First-principles data

formula & symmetry & method & remark & direction-averaged hole mass mh (harmonic mean) [mₑ] \\
\hline
Ge2PbSiN4O2 & P1 & PBEsol & doubtful & 2.005 \\